First-principles data

HfGe on Ge(001) by r2SCAN with HSE06 band edges => Schottky barrier to the conduction band 0.322 eV, Schottky barrier to the valence band 0.330 eV
corundum-structured In₂O₃(0001)/Cu(001) interface by r2SCAN+rVV10 with HSE06 band edges => Schottky barrier to the conduction band -0.480 eV